Relaxed structures from a DFT study of the reaction N-SiH(NMe2)2* + NH2 → N-SiH(NH2)(NMe2)* + NMe2 (ligand's substitution by a radical; following N-H* + SiH(NMe2)3 → N-SiH(NMe2)2* + HNMe2; the grafted Si is bonded to one NH of the surface) on β-Si3N4(0001) with 6.0 NH2 and 6.0 NH per nm²

They can include metastable forms and reference structures, such as a clean host or a free molecule. Learned potentials proposed many of the starting structures, and made any amorphous part.

A slab (C2H53N71Si46), relaxed in r2SCAN+rVV10 with the first 60 atoms held:
172
Lattice="13.1581 0 0 -6.5791 11.3953 0 0 0 25" pbc="T T F"
H 10.907 0.976 6
H 6.859 1.361 6
H 1.971 1.461 6
H 4.328 4.775 6
H 0.28 5.159 6
H 8.55 5.26 6
H -2.251 8.573 6
H 6.859 8.958 6
H 1.971 9.058 6
H 4.546 1.866 6.36
H -0.657 2.727 6.36
H 9.268 3.005 6.359
H -2.033 5.664 6.36
H 5.922 6.525 6.36
H 2.69 6.803 6.359
H 4.546 9.463 6.36
H -0.657 10.323 6.36
H -3.89 10.602 6.359
N 8.772 0 7.197
Si 10.487 0.212 7.197
Si 7.731 1.378 7.197
Si 1.52 2.207 7.197
N -0.203 2.392 7.197
N 4.609 2.426 7.197
N 8.752 2.779 7.197
N 2.193 3.798 7.197
Si 3.908 4.011 7.197
Si 1.152 5.177 7.197
Si 8.099 6.006 7.197
N -1.97 6.225 7.197
N 6.376 6.19 7.197
N 2.173 6.577 7.197
N -4.386 7.597 7.197
Si -2.672 7.809 7.197
Si 7.731 8.975 7.197
Si 1.52 9.804 7.197
N -0.203 9.989 7.197
N 4.609 10.023 7.197
N -4.406 10.375 7.197
N 4.386 0 8.649
N 10.985 1.02 8.649
N 1.97 1.372 8.649
N 6.782 1.406 8.649
Si 5.059 1.591 8.649
Si -1.152 2.42 8.649
Si 9.251 3.586 8.649
N -2.193 3.798 8.649
N 4.406 4.818 8.649
N 0.203 5.205 8.649
N 8.549 5.171 8.649
Si -1.52 5.39 8.649
Si 5.427 6.218 8.649
Si 2.672 7.384 8.649
N 4.386 7.597 8.649
N -2.173 8.617 8.649
N 1.97 8.969 8.649
N 6.782 9.003 8.649
Si 5.059 9.188 8.649
Si -1.152 10.017 8.649
Si -3.908 11.183 8.649
Si 10.492 0.201 10.102
Si 7.738 1.39 10.103
Si 1.505 2.207 10.102
N -0.22 2.392 10.095
N 4.616 2.413 10.094
N 8.761 2.792 10.094
N 2.192 3.799 10.132
Si 3.913 3.997 10.1
Si 1.158 5.189 10.103
Si 8.086 6.007 10.102
N -1.962 6.212 10.095
N 6.36 6.191 10.094
N 2.181 6.591 10.096
N -4.387 7.598 10.132
Si -2.666 7.798 10.102
Si 7.737 8.988 10.103
Si 1.506 9.803 10.104
N -0.219 9.986 10.094
N 4.616 10.009 10.096
N -4.4 10.39 10.095
N 2.193 11.393 10.13
N 4.384 0 11.645
N 10.988 1.002 11.556
N 1.95 1.376 11.557
N 6.797 1.421 11.554
Si 5.08 1.585 11.554
Si -1.165 2.408 11.557
Si 9.244 3.601 11.557
N 10.964 3.798 11.648
N 4.41 4.802 11.553
N 0.215 5.224 11.559
N 8.532 5.176 11.556
Si -1.506 5.384 11.556
Si 5.417 6.207 11.555
Si 2.669 7.401 11.556
N -2.17 8.599 11.557
N 1.946 8.97 11.564
N 6.794 9.018 11.559
Si 5.074 9.187 11.558
Si -1.166 10.007 11.553
Si -3.913 11.2 11.557
N 4.387 7.598 11.653
N -0.155 2.426 12.935
N 4.56 2.45 12.93
N 8.745 2.73 12.937
N -2.022 6.248 12.937
N 6.423 6.22 12.936
N 2.19 6.514 12.942
N -0.163 10.025 12.935
N 4.556 10.056 12.938
N -4.404 10.321 12.94
Si 10.47 0.237 13.024
Si 7.714 1.37 13.032
Si 1.537 2.21 13.02
Si 3.899 4.018 13.011
Si 1.144 5.158 13.021
Si 8.117 6.005 13.021
Si -2.684 7.822 13.017
Si 7.723 8.961 13.022
Si 1.53 9.817 13.024
N 8.767 0.003 13.184
N 2.195 3.799 13.184
N 8.77 7.597 13.189
H 4.166 1.818 13.624
H 9.492 2.691 13.629
H -0.502 3.092 13.624
H -2.434 5.615 13.622
H 2.977 6.412 13.586
H 6.081 6.893 13.621
H 4.188 9.422 13.642
H -3.652 10.285 13.627
H -0.507 10.71 13.607
H 1.805 7.945 14.335
N 10.911 1.148 14.42
N 6.732 1.304 14.429
N 2.094 1.378 14.431
N 4.35 4.921 14.415
N 0.146 5.103 14.431
N 8.672 5.175 14.431
N -2.218 8.716 14.429
N 1.979 8.944 14.449
N 6.718 8.896 14.432
H 5.334 5.107 14.548
H -1.224 8.89 14.509
H 1.771 0.431 14.565
H 11.891 1.347 14.558
H 6.055 2.017 14.638
H 8.362 4.224 14.57
H -0.513 5.859 14.552
H 6.081 9.666 14.58
H 7.041 0.761 15.225
H 10.473 0.822 15.271
H 2.015 1.917 15.283
H 3.915 4.604 15.27
H 0.659 4.931 15.286
H 8.614 5.713 15.284
H -2.594 8.331 15.286
H 7.219 8.672 15.28
H 3.763 7.276 15.733
Si 2.083 9.483 16.061
H 3.207 10.453 16.234
H -0.226 10.003 16.445
N 0.702 10.385 16.56
C 3.469 7.231 16.782
H 3.229 6.186 17.014
N 2.324 8.082 17.043
H 4.343 7.509 17.393
H 0.749 10.949 17.396
C 1.933 8.047 18.435
H 1.063 8.682 18.603
H 1.664 7.024 18.728
H 2.739 8.377 19.11
